DFT results

formula & symmetry & functional & net spin moment [μB/atom] \\
\hline
LaRhIn & P-62m & DFT (PBEsol) & 0.00 \\